Within GGA-PBEsol, IrCo12Ga3 (P4/mmm) is found to have a magnetic moment per atom of 0.79 μ_B/atom.